{"compound": "bcc tantalum metal", "system": "vacancy-assisted diffusion of substitutional chromium on tantalum sites", "method": "DFT (r2SCAN)", "migration barrier for 3D percolation [eV]": 1.14, "maximum saddle-point energy of jumps in which the solute moves [eV]": 1.14, "diffusivity activation energy EA [eV]": 3.95, "vacancy formation energy [eV]": 3.05, "solute–vacancy binding energy Eb (Eb > 0 for attraction) [eV]": 0.24}
{"compound": "monoclinic Cd₃(AsO₄)₂ (cadmium orthoarsenate)", "space_group": "P2₁/c", "system": "silicon dopant on an arsenic site, Wyckoff 4e, fractional coordinates (0.08, 0.64, 0.89), defect formation energy minimized over allowed chemical potentials", "method": "r2SCAN with HSE06 band edges", "remark": "further charges may be stable", "ΔEf(q = 0) with the Fermi energy at the VBM [eV]": 1.57, "ΔEf(q = -1) with the Fermi energy at the VBM [eV]": 3.21}
{"compound": "monoclinic BaCaCuO₃(100) surface", "space_group": "C2/m", "system": "BaCaO₂-terminated, with Cu₂O₂ beneath, from the bulk band edges", "method": "DFT (r2SCAN)", "conduction band minimum below the vacuum level [eV]": 1.4}
{"compound": "monoclinic ZrO2", "space_group": "P21/c", "system": "Ga on Zr's site, in the growth that favours it most", "method": "r2SCAN with HSE06 band edges", "remark": "further charges may be stable", "ΔEf(q = +1) with the Fermi energy at the VBM [eV]": 1.60, "ΔEf(q = -1) with the Fermi energy at the VBM [eV]": 3.62}